Simulation summary

## SrLa2Sc2O7 (space group I4/mmm)
DFT (PBE) results
total magnetic moment per atom: 0.00 μB per atom

## AcAuN (space group P21/c)
r2SCAN+rVV10 results
total magnetic moment per atom: 0.00 μB per atom